Computed values

## TaAs in I41md, free-standing 0.59 nm thick (001) film, 4 atomic layers, unlike faces with the top one Ta-terminated, with 8.4 N atoms/nm² adsorbed in an ordered layer on the top face, 300 K, current along the more conductive in-plane <100> axis
PBEsol on rescaled r2SCAN geometries results
remark: not checked against measurements
ballistic-limit G/W: 6.47 G₀/nm
ballistic conductance normalised to cross-sectional area: 0.860 ×10¹⁵ S/m²
(G_bal/A)/(G_bal/A)_bulk: 21.2
electrical conductivity normalized to the bulk value for the same constant relaxation time: 15.2
ballistic conductance normalised by that of the bare film for the same transport direction: 1.86

## tungsten in Im3̄m, freestanding (110) thin film (t = 1.12 nm), slab of 5 atomic layers, ordered F adlayer (7 atoms/nm²) on the top surface, 300 K, transport along [11̄1̄]
RPBE on rescaled r2SCAN geometries results
remark: not checked against measurements
ballistic-limit G/W: 13.4 G₀/nm
ballistic conductance normalised to cross-sectional area: 0.916 ×10¹⁵ S/m²
(G_bal/A)/(G_bal/A)_bulk: 1.06
electrical conductivity normalized to the bulk value for the same constant relaxation time: 0.743
ballistic conductance normalised by that of the bare film for the same transport direction: 0.794

## diplatinum silicide in I4/mmm, freestanding (001) thin film (t = 1.89 nm), 13 atomic planes, both outermost planes Si, [110] transport at 300 K
DFT-r2SCAN results
remark: not checked against measurements
ballistic-limit G/W: 11.1 G₀/nm
ballistic conductance normalised to cross-sectional area: 0.454 ×10¹⁵ S/m²
(G_bal/A)/(G_bal/A)_bulk: 0.842
electrical conductivity normalized to the bulk value for the same constant relaxation time: 0.552

## gold in Fm3̄m, freestanding (111) thin film (t = 1.19 nm), slab of 5 atomic layers, ordered N adlayer (6.8 atoms/nm²) on the top surface, 300 K, transport along [101̄]
RPBE on rescaled r2SCAN geometries results
remark: not checked against measurements
width-normalized ballistic conductance at ΔEF = -0.2 eV: 8.27 G₀/nm
width-normalized ballistic conductance at ΔEF = -0.1 eV: 8.05 G₀/nm
width-normalized ballistic conductance at ΔEF = +0.1 eV: 7.81 G₀/nm
width-normalized ballistic conductance at ΔEF = +0.2 eV: 8.23 G₀/nm

## Cu₂Al₃ in P3̄m1, freestanding (101̄0) thin film (t = 1.84 nm), 16 atomic planes, both outermost planes Al, [0001] transport at 300 K
DFT-r2SCAN results
remark: not checked against measurements
ballistic-limit G/W: 9.53 G₀/nm
ballistic conductance normalised to cross-sectional area: 0.400 ×10¹⁵ S/m²
(G_bal/A)/(G_bal/A)_bulk: 0.753
electrical conductivity normalized to the bulk value for the same constant relaxation time: 0.447

## Os₂Al₃ in I4/mmm, freestanding (101) thin film (t = 3.09 nm), 51 atomic layers, symmetric Al termination, as-cut d12 = 0.59 Å to the subsurface Al layer, T = 300 K, I ∥ [010]
PBEsol on rescaled r2SCAN geometries results
remark: not checked against measurements; functionals differ widely on its moments
ballistic-limit G/W: 20.9 G₀/nm
ballistic conductance normalised to cross-sectional area: 0.523 ×10¹⁵ S/m²
(G_bal/A)/(G_bal/A)_bulk: 0.938
electrical conductivity normalized to the bulk value for the same constant relaxation time: 0.732

## dinickel silicide in Pnma, freestanding (001) thin film (t = 1.05 nm), atomic layers: 18, termination: Ni on Si (both faces), unrelaxed first interlayer spacing: 0.64 Å, temperature: 300 K, current direction: [100]
RPBE on rescaled r2SCAN geometries results
remark: not checked against measurements
width-normalized ballistic conductance at ΔEF = -0.2 eV: 5.54 G₀/nm
width-normalized ballistic conductance at ΔEF = -0.1 eV: 6.70 G₀/nm
width-normalized ballistic conductance at ΔEF = +0.1 eV: 6.74 G₀/nm
width-normalized ballistic conductance at ΔEF = +0.2 eV: 6.77 G₀/nm

## ditantalum nitride in P3̄m1, freestanding (0001) thin film (t = 2.45 nm), atomic layers: 15, termination: Ta on N (both faces), unrelaxed first interlayer spacing: 1.26 Å, temperature: 300 K, current direction: [11̄00]
PBEsol + non-self-consistent spin-orbit coupling on rescaled r2SCAN geometries results
remark: not checked against measurements
width-normalized ballistic conductance at ΔEF = -0.2 eV: 19.8 G₀/nm
width-normalized ballistic conductance at ΔEF = -0.1 eV: 18.2 G₀/nm
width-normalized ballistic conductance at ΔEF = +0.1 eV: 16.3 G₀/nm
width-normalized ballistic conductance at ΔEF = +0.2 eV: 16.2 G₀/nm